{"compound": "VSSe", "system": "freestanding sheet", "method": "PW91", "density of states within about 0.2 eV of the Fermi level [states/eV per atom]": 0.562, "spin polarisation near the Fermi level [%]": -4.65, "largest spin moment on one atom [μB]": 0.542}
{"compound": "NiAgCu2In2", "space_group": "P-6m2", "system": "at 3 GPa", "method": "rVV10", "density of states within about 0.2 eV of the Fermi level [states/eV per atom]": 0.317}
{"compound": "NbNH", "space_group": "Pmn2_1, #31", "system": "on the lattice of NbNF", "method": "r²SCAN", "density of states within about 0.2 eV of the Fermi level [states/eV per atom]": 0.243}
{"compound": "epsilon-titanium hydride", "space_group": "I4/mmm, #139", "system": "+1% biaxial strain in the (110) plane, other dimensions held", "method": "revPBE", "density of states within about 0.2 eV of the Fermi level [states/eV per atom]": 0.545, "mean Fermi velocity [10⁵ m/s]": 1.934, "energy relative to the unstrained cell [meV/atom]": 1.474, "mean in-plane stress, positive in tension [GPa]": 2.673}
{"compound": "mercury(I) oxide (Hg2O)", "space_group": "Pn-3m, #224", "system": "on the lattice of Ag2O", "method": "GGA-PBEsol", "density of states within about 0.2 eV of the Fermi level [states/eV per atom]": 0.394}
{"compound": "ordered Mo0.5W0.5N", "space_group": "P-3m1, #164", "system": "-3.6% uniaxial strain along [0001]", "method": "DFT-LDA", "density of states within about 0.2 eV of the Fermi level [states/eV per atom]": 0.425, "mean Fermi velocity [10⁵ m/s]": 7.259}
{"compound": "chromium aluminum boride CrAlB3", "space_group": "Cm, #8", "method": "PW91", "remark": "doubtful", "density of states within about 0.2 eV of the Fermi level [states/eV per atom]": 0.165}
{"compound": "intermetallic Fe3Co2Ni", "space_group": "P4/mmm, #123", "system": "+3% biaxial strain in the (001) plane, other dimensions held", "method": "GGA-PBE", "density of states within about 0.2 eV of the Fermi level [states/eV per atom]": 1.081, "spin polarisation near the Fermi level [%]": -71.12, "largest spin moment on one atom [μB]": 2.840, "energy relative to the unstrained cell [meV/atom]": 23.71, "mean in-plane stress, positive in tension [GPa]": 10.45}
{"compound": "Pt6TiSi2", "space_group": "P-6", "method": "GGA-PBEsol", "density of states within about 0.2 eV of the Fermi level [states/eV per atom]": 0.230}
{"compound": "ZnCNi3", "space_group": "Pm-3m", "system": "+3% biaxial strain in the (001) plane, other dimensions held", "method": "LDA (VWN)", "density of states within about 0.2 eV of the Fermi level [states/eV per atom]": 0.853}
{"compound": "SbBP2", "space_group": "P-3m1, #164", "method": "revTPSS", "density of states within about 0.2 eV of the Fermi level [states/eV per atom]": 0.276}
{"compound": "ThAu2", "space_group": "P6/mmm", "system": "at 3 GPa", "method": "GGA-PBEsol", "density of states within about 0.2 eV of the Fermi level [states/eV per atom]": 0.608, "shear modulus (Hill average) [GPa]": 47.11, "Young's modulus (Hill average) [GPa]": 126.8, "elastic constant C11 [GPa]": 254.7, "elastic constant C12 [GPa]": 145.9, "elastic constant C13 [GPa]": 95.22}
{"compound": "intermetallic Hf3Cu", "space_group": "Pm-3m, #221", "method": "MS2", "density of states within about 0.2 eV of the Fermi level [states/eV per atom]": 1.346, "mean Fermi velocity [10⁵ m/s]": 2.423}
{"compound": "lithium copper aluminum arsenide Li2CuAlAs2", "space_group": "R3m, #160", "system": "at 10 GPa", "method": "DFT-LDA", "density of states within about 0.2 eV of the Fermi level [states/eV per atom]": 0.077}
{"compound": "TaSiCSn", "space_group": "Pmm2", "system": "at 5 GPa", "method": "GGA-PBEsol", "density of states within about 0.2 eV of the Fermi level [states/eV per atom]": 0.493}
{"compound": "Co3Ti3GeSi2", "space_group": "P-6, #174", "system": "-2.4% uniaxial strain along [1-100]", "method": "revTPSS", "density of states within about 0.2 eV of the Fermi level [states/eV per atom]": 0.659}
{"compound": "BaHgBi", "space_group": "P63/mmc", "system": "at 1 GPa", "method": "r2SCAN+rVV10", "density of states within about 0.2 eV of the Fermi level [states/eV per atom]": 0.462}
{"compound": "GeC3Si6", "space_group": "Cm", "method": "GGA-PBEsol", "density of states within about 0.2 eV of the Fermi level [states/eV per atom]": 0.127}
{"compound": "VSnS2Se2", "space_group": "P3m1", "method": "GGA-PBE", "density of states within about 0.2 eV of the Fermi level [states/eV per atom]": 0.420, "spin polarisation near the Fermi level [%]": 77.97, "largest spin moment on one atom [μB]": 1.281}
{"compound": "MoNb4CN4", "space_group": "R3m, #160", "method": "GGA-PBE", "density of states within about 0.2 eV of the Fermi level [states/eV per atom]": 0.457}
{"compound": "antiperovskite InTi3C", "space_group": "Pm-3m, #221", "method": "revPBE", "density of states within about 0.2 eV of the Fermi level [states/eV per atom]": 0.714}
{"compound": "sodium tin oxide NaSnO3", "space_group": "P4mm, #99", "method": "DFT-LDA", "remark": "doubtful: the average over energy may be far from the value at the Fermi level itself, and can even change the other way", "density of states within about 0.2 eV of the Fermi level [states/eV per atom]": 0.998}
{"compound": "hafnium tungsten vanadium nitride HfW2VN2", "space_group": "P4mm, #99", "method": "WC", "density of states within about 0.2 eV of the Fermi level [states/eV per atom]": 0.416}
{"compound": "C15 ScAl2", "space_group": "Fd-3m", "method": "GGA-PBE", "density of states within about 0.2 eV of the Fermi level [states/eV per atom]": 0.617}
{"compound": "nickel cadmium aluminum arsenide Ni3Cd3AlAs", "space_group": "Pmm2, #25", "method": "GGA-PBE", "density of states within about 0.2 eV of the Fermi level [states/eV per atom]": 0.378}
{"compound": "GeSSe", "space_group": "P2/m", "method": "SCAN", "remark": "doubtful", "density of states within about 0.2 eV of the Fermi level [states/eV per atom]": 0.065}
{"compound": "PbSi2CGe2", "space_group": "Imm2, #44", "system": "on the lattice of SnSi2CGe2", "method": "DFT-LDA", "density of states within about 0.2 eV of the Fermi level [states/eV per atom]": 0.030}
{"compound": "intermetallic Co5AuSn2", "space_group": "Amm2, #38", "method": "WC", "density of states within about 0.2 eV of the Fermi level [states/eV per atom]": 1.327, "spin polarisation near the Fermi level [%]": -58.02, "largest spin moment on one atom [μB]": 1.382}
{"compound": "WMoTi2CN", "space_group": "Imm2, #44", "system": "+0.5% biaxial strain in the (001) plane", "method": "optB88-vdW", "density of states within about 0.2 eV of the Fermi level [states/eV per atom]": 0.837, "energy relative to the unstrained cell [meV/atom]": 0.960, "mean in-plane stress, positive in tension [GPa]": 2.107}
{"compound": "MoReS2Te2", "system": "sheet, +2.4% uniaxial strain along a shortest lattice vector, other dimensions held", "method": "GGA-PBE", "density of states within about 0.2 eV of the Fermi level [states/eV per atom]": 0.573}
{"compound": "AlIn2NAs2", "space_group": "Imm2, #44", "method": "GGA-PBEsol", "density of states within about 0.2 eV of the Fermi level [states/eV per atom]": 0.093}
{"compound": "SnHfSO", "space_group": "P3m1, #156", "method": "GGA-PBE", "density of states within about 0.2 eV of the Fermi level [states/eV per atom]": 0.693, "mean Fermi velocity [10⁵ m/s]": 3.470}